DFT results

* a free-standing (100) film of 8 cation layers cut from anatase (I41/amd) TiO2, 2×1 cell, with 4 HCl taken up on each face per 72 Å² cell: r²SCAN on r²SCAN+rVV10 geometries (remark: not checked against measurements) surface formation energy (mean of both faces, relative to the crystal and free HCl at 0 K) -0.20 J/m^2, [E(slab + n HCl) − E(bare slab) − n E(HCl)]/n -1.108 eV
* amorphous Al2O3 with 7.2 OH per nm², MoO2Cl2 adsorbed on a full inhibitor layer of butanoic acid (bound by nPrCOOH + OH* → C4H7O2* + H2O; 4.5 per nm²), 1.11 nm² cell, gas at 10 Pa: transition-state theory on r²SCAN+rVV10 (remark: not checked against measurements; one patch of a glass that a learned potential made; the slab has a lower form; with estimated vibrations) log10 of the equilibrium fractional coverage of the molecular (non-dissociated) precursor state at 400 °C, ignoring its reactions -9.8
* gas-phase reaction BCl3 + (CH3)2NNH2 → BCl2NHN(CH3)2 + HCl: PW6B95-D3(BJ)//ωB97X-D3(BJ) molar reaction enthalpy Δ_rH at T = 298 K -56.2 kJ mol⁻¹
* SiClI2 on the silicon-terminated IrSi(011) surface, Miller index referred to axes b < a < c: rev-vdW-DF2 (remark: some starts fell apart, so it may be short-lived) net QTAIM charge on the adsorbate 0.21 e, ΔΦ upon adsorption (1 adsorbate per 1.57 nm²) -0.22 eV, highest adsorbate normal-mode frequency (harmonic approximation) 522 cm^-1
* CH3C(O)CHC(CH2)O* + O* → CH2C(O)CHC(CH2)O* + OH* on Ni(111): optB88-vdW//rev-vdW-DF2 (remark: not checked against measurements) Δ_rE for separately adsorbed species 0.25 eV
* coherent epitaxial Re film on Au(111), 3 monolayers: r²SCAN+rVV10 work function Φ 4.82 eV, nearest-neighbour distance between first-layer atoms and substrate Au atoms 2.81 Å, Bader charge per atom in the first layer 0.16 e, top-layer spin magnetic moment per atom (Hirshfeld, absolute value) 0.00 μB, surface d-band center vs. E_F, top layer -0.43 eV
* cubic boron phosphide, carbon interstitial defect (C_{i}), charge +1, 1 unpaired electron: PBEsol (remark: from a small supercell, whose images affect the defect strongly) on-site force constant of C along the softest direction 4.9 eV/Å², C self-force constant in the principal direction of intermediate stiffness 34.3 eV/Å², on-site IFC of C (stiffest axis) 42.3 eV/Å²
* otherwise clean Si(001)-2×1 at ε∥ = −1.5%, reaction SiH2* → SiH* + H* (decomposition of an adsorbed fragment; the group's H moves to a surface Si atom that is two bonds from its site) bridging the two atoms of one dimer (Si and Si), 2.29 nm² cell: r²SCAN+rVV10 (remark: not checked against measurements; the path was followed in a higher electronic state) reaction energy 0.09 eV
* β2(2×4) reconstruction of otherwise bare GaAs(001), reaction H2(g) + Cl* → H* + HCl(g) (exchange with a surface group; the molecule's H atom bonds to the surface group's Cl atom, and the rest of the molecule stays on the surface) at a surface Ga atom at the trench's edge, a neighbouring As bears H, 2.55 nm² cell: transition-state theory on rev-vdW-DF2//r²SCAN+rVV10 (remark: not checked against measurements) base-10 logarithm of the per-site rate (s⁻¹, per free site) of barrier crossing from the gas at 1 Torr and 400 °C -6.2, base-10 logarithm of the per-site rate (s⁻¹, per free site) of barrier crossing from the gas at 1 Torr and 550 °C -4.4, base-10 logarithm of the per-site rate (s⁻¹, per free site) of barrier crossing from the gas at 1 Torr and 700 °C -3.1
* symmetrical tilt grain boundary (22-45)[1-100] in hcp zirconium: r²SCAN (remark: r2SCAN puts another bulk phase lower; may depend on the cell's size; the boundary is a wide layer) distance from the centre of the largest interstitial void to the nearest atomic nucleus 2.27 Å
* gas-phase reaction Ga(nPr)Cl2 → GaHCl2 + propene: transition-state theory on ωB97M-V//PBE0-D3(BJ) (remark: not checked against measurements) log10 of the high-pressure-limit unimolecular rate constant k∞ in s⁻¹ at 200 °C -7.4, log10 of the high-pressure-limit unimolecular rate constant k∞ in s⁻¹ at 300 °C -3.8, log10 of the high-pressure-limit unimolecular rate constant k∞ in s⁻¹ at 400 °C -1.3
* amorphous InGaZnO4, O atom (bonded to 2 Ga and 2 Zn; 2.80 Å from the defect) at an O vacancy (charge +2; the missing O was bonded to 2 Ga and 1 Zn; nearest metals Ga at 2.3 Å, Zn at 2.4 Å, Ga at 2.4 Å, Ga at 3.1 Å and In at 3.5 Å): HSE06 on r²SCAN geometries (remark: such values missed their lab check; a learned potential made the glass) C_Q (e²qQ/h) of ¹⁷O 4.35 MHz
* gas-phase reaction [Pb(OH)2]2 → 2 Pb(OH)2: a collision-limit estimate on r²SCAN-D4//PBE0-D3(BJ) (remark: not checked against measurements) common logarithm of an upper bound on the high-pressure-limit rate constant in s⁻¹ at 200 °C 0.2, common logarithm of an upper bound on the high-pressure-limit rate constant in s⁻¹ at 300 °C 3.4, common logarithm of an upper bound on the high-pressure-limit rate constant in s⁻¹ at 400 °C 5.7
* isolated Fe⁰–Hg⁰ atom pair, lowest electronic state found, spin-unrestricted: scalar-relativistic r²SCAN (remark: spin-contaminated, so the true ground state's may differ) net number of unpaired electrons at 0.5 Å 0.00, net number of unpaired electrons at 1 Å 0.00, net number of unpaired electrons at 1.5 Å 2
* CHCCHC(ads) → CCHCC(ads) + H(ads) on the Ru(10-15) surface: r²SCAN+rVV10//rev-vdW-DF2 (remark: the same calculation in rev-vdW-DF2 missed its lab check) forward activation barrier from the adsorbed reactant 0.74 eV
* bare RuAl(110), Cl atom (in Cl3OW; bonded to W, and to Al and 2 Ru of the surface) of reacted WOCl4 (split into Cl3OW (on Al and Ru) and Cl (on Al and Ru)), coverage 1.00 per nm²: r²SCAN ΔSCF on r²SCAN+rVV10 geometries (remark: its lab check passed, but had no case like this; other products may be lower) Cl 2p3/2 core-electron binding energy (CEBE) from E_F on a scale anchored to one measured line 198.94 eV
* isolated Zr⁰–Pb⁰ atom pair, lowest electronic state found, head-on collision, by centre-of-mass energy: scalar-relativistic Hartree-Fock (remark: not checked against measurements; lacks spin-orbit coupling, which matters here) closest-approach distance at 1 eV 2.347 Å, closest-approach distance at 3 eV 2.187 Å, closest-approach distance at 10 eV 1.901 Å, closest-approach distance at 30 eV 1.600 Å, closest-approach distance at 100 eV 1.271 Å
* trimethylaluminium on clean InP(110), coverage 0.68 per nm², intact: RPA+rSE@PBEsol//r²SCAN+rVV10 (remark: not checked against measurements; counts from the monomer, though the vapour can be largely dimers) electronic adsorption energy ΔE_ads, exothermic negative -1.34 eV
* BN adsorbate on Ni-terminated δ-Ni2Si(100) (lattice axes b < a < c): rev-vdW-DF2 minimum adsorbate–surface B–Ni distance 1.92 Å, minimum adsorbate–surface N–Si distance 1.78 Å, minimum adsorbate–surface N–Ni distance 1.96 Å, internal B-N bond length of the adsorbate 1.36 Å
* GaN (wurtzite), Sc content 8.33% of cation sites, (0001) film at 0% biaxial strain, one quasi-random Ga44Sc4N48 cell, uniform polarization reversal through the layered hexagonal structure: HSE06 on r²SCAN+rVV10 geometries computed band gap E_g (at the transition state) 3.27 eV
* gas-phase reaction Si(CH3)3(N(CH3)2) + SiH3NHSiH3 → Si(CH3)3(N(SiH3)2) + HN(CH3)2, second reactant: a molecular model of an imide bridge; surface modeled: silicon nitride: transition-state theory with Eckart tunneling on ωB97M-V//ωB97X-D3(BJ) (remark: not checked against measurements) log10 of the per-collision reaction probability at 100 °C in the high-pressure limit -22.4, log10 of the per-collision reaction probability at 200 °C in the high-pressure limit -19.3, log10 of the per-collision reaction probability at 300 °C in the high-pressure limit -17.3, log10 of the per-collision reaction probability at 400 °C in the high-pressure limit -15.8
* ZnEt2 adsorbed on Si0.5Ge0.5(100), with OH on each dimer's Si and H on its Ge, on alternate sides of the row, coverage 0.82 per nm², intact: r²SCAN+rVV10 (remark: one random arrangement of the alloy; at best metastable, as a reacted form is lower in r2SCAN+rVV10) shortest Zn-O bond length between adsorbate and surface 2.44 Å, largest-magnitude change in Zn-C bond length on adsorption (signed) 0.018 Å
* the gas-phase ion-pair formation e⁻ + C6F14 → n-C3F7⁺ + n-C3F7⁻ + e⁻, parent molecule: perfluorohexane: ωB97M-V//ωB97X-D3(BJ) (remark: not checked against measurements) 0 K thermochemical limit for the reaction 10.66 eV
* monoclinic hafnium oxide, substitutional lithium on the hafnium site (LiHf), net spin 1 μB at charge -2 and 0 μB at charge -3: DD-r²SCAN (remark: one charge is never the lowest (negative U); the host also self-traps holes; from an extrapolated curve; such barriers missed their lab check, and real ones can be far lower) classical barrier for hole capture at charge state -3 (configuration-coordinate diagram) 0.05 eV, Marcus barrier for hole capture in charge state -3 0.03 eV
* gas-phase silyl group transfer between ZnCl2 and SiH2Cl2 producing Zn(SiHCl2)Cl and HCl: r²SCAN-D4//ωB97X-D3(BJ) (remark: not checked against measurements) molar reaction enthalpy Δ_rH at T = 298 K 90.2 kJ mol⁻¹
* the gas-phase protolysis SnCl4 + HCOOH → Sn(HCOO)Cl3 + HCl: transition-state theory with Eckart tunneling on ωB97M-V//ωB97X-D3(BJ) (remark: this method missed its lab check on rates) log10 of the per-collision reaction probability at 100 °C in the high-pressure limit -11.3, log10 of the per-collision reaction probability at 200 °C in the high-pressure limit -9.9, log10 of the per-collision reaction probability at 300 °C in the high-pressure limit -9.0, log10 of the per-collision reaction probability at 400 °C in the high-pressure limit -8.3
* aqueous oxidation of the Si-H bond of Si(OSiH3)3-H (a cluster model of silicon's native oxide) by HO2⁻, 3 further explicit waters, etchant at 1 mol/L, multistep oxidation: ωB97M-V/SMD//B3LYP-D4 (remark: this method missed its lab check) E_el(reactant complex) − E_el(separated reactants) -32.1 kJ mol⁻¹, electronic energy of the Si–O bond-forming first transition state with respect to the separated reactants -32.0 kJ mol⁻¹, electronic energy of the adduct intermediate relative to the separated reactants -75.6 kJ mol⁻¹, electronic energy of the product complex relative to the isolated reactants -525.0 kJ mol⁻¹
* the reaction HCN* → CH* + N* on Al/Rh-terminated RhAl(110): harmonic transition-state theory on rev-vdW-DF2 (remark: this method missed its lab check on barriers) log₁₀ of the forward rate constant k_f (s⁻¹) at 200 °C -5.8, log₁₀ of the forward rate constant k_f (s⁻¹) at 300 °C -2.5, log₁₀ of the forward rate constant k_f (s⁻¹) at 400 °C -0.2, log10 of the reverse rate constant in s⁻¹ at 300 °C, per site at unit coverages 4.0, log10 γ at 300 °C, γ = reaction probability per gas-surface collision -7.9
* Bi2Ta3S6 [P63/mcm], r2SCAN structure: PBEsol average Fermi velocity 4.34 ×10⁵ m/s
* gas-phase dissociative electron attachment e⁻ + Rh(C5Me5)(C2H4) → Rh(C2H4) + C5Me5⁻: B2GP-PLYP-D3(BJ)//ωB97X-D3(BJ) (remark: not checked against measurements) 0 K thermochemical limit for the reaction 2.36 eV
* SrZn11 [I41/amd], r2SCAN structure: HSE06 areal ballistic conductance for transport normal to the (001) plane 0.271 ×10¹⁵ S/m², areal ballistic conductance for transport normal to the (100) plane 0.314 ×10¹⁵ S/m², areal ballistic conductance for transport normal to the (110) plane 0.307 ×10¹⁵ S/m², areal ballistic conductance for transport normal to the (101) plane 0.298 ×10¹⁵ S/m², areal ballistic conductance for transport normal to the (111) plane 0.307 ×10¹⁵ S/m²
* perovskite-type SrHfO3 co-doped on the Hf sublattice with 1 Sc and 1 Ta per 8 formula units, lowest arrangement found, stress-free, space group P-1, pseudocubic axes a ≤ b ≤ c: r²SCAN+rVV10 (remark: this method missed its lab check) frequency of the soft mode polarized along a 136 cm^-1, soft-mode wavenumber along b 139 cm^-1, polar soft-mode frequency ω_SM along c 139 cm^-1, fraction of the a-axis ionic permittivity due to the soft mode 0.20, b-axis soft-mode contribution normalized to the b-axis ionic dielectric constant 0.13, soft-mode fraction of the ionic dielectric constant along c 0.11